Formula, Space group, Method, Calculated band gap [eV]
Au3InSb, "P3m1, No. 156", vdW-DF3-opt2, 0.00